DFT results

DFT-PBEsol predicts that orthorhombic Mn3Pt2Ni5 intermetallic (Pmmm, #47) has a magnetization M of 1.3 μB/atom.
WC predicts that a (0001) film of Ti2VMo2 intermetallic (about 14 Å thick (on the ordered crystal's own axes), with Hf for the outermost Ti) has a density of states N(E) averaged over approximately E_F ± 0.2 eV of 1.146 states/eV per atom.
DFT-r2SCAN gives the neutral point defect Ir(S) (site 2 of 2) in monoclinic copper iridium sulfide (CuIrS2) (P21/m, #11) (32-atom cell) a total magnetization of the cell of 1 μB and a highest spin moment of any atom of 0.605 μB.
vdW-DF3-opt2 gives a (110) slab of tetragonal NbRuRhAl intermetallic (P4mm, #99) (4.2 Å film) an electron work function of 4.7 eV.
r²SCAN+SOC predicts that Si substituting for Al in PtPdAl (Pnma) (1 in 8) (remark: doubtful: it includes the strain energy of another functional's geometry) has an energy of substitution of 0.8 eV.
GAM predicts that the point defect Zn(Ag) (site 2 of 4) in triclinic silver vanadium oxide (AgVO3) (P1, #1) (1 in 8) (remark: doubtful: it includes the strain energy of another functional's geometry) has an energy of substitution of -0.5 eV.
DFT-PBEsol gives a (100) slab of tetragonal NbNi2Al5 intermetallic (I4/mmm, #139) (5.9 Å film) an electron work function of 4.5 eV.
DFT-HSE06 predicts that the neutral point defect V(Se) (site 3 of 6) in monoclinic TaMo3Se6Te2 (Cm, #8) (24-atom cell, from the pure elements) (remark: doubtful: it includes the strain energy of another functional's geometry) has an E_f of 2.8 eV.
DFT (LDA) gives the (010) surface of CuCdGaS3 (Cm) (7.7 Å film) an E_vac − E_VBM of 5.4 eV.
DFT-HSE06 predicts that the point defect Pt(Ta) in tetragonal tantalum silicide (Ta2Si) (I4/mcm, #140) (1 in 16) has an energy of substitution of 0.4 eV.
DFT-r2SCAN gives a (110) slab of tetragonal lithium gallium oxide (LiGaO2) (I-42d, #122) (7.9 Å film) a conduction band minimum below the vacuum level of 3.3 eV.
HSE12 predicts that rhombohedral platinum nickel fluoride (PtNiF2) (R-3m, #166) has a highest spin moment of any atom of 1.778 μB.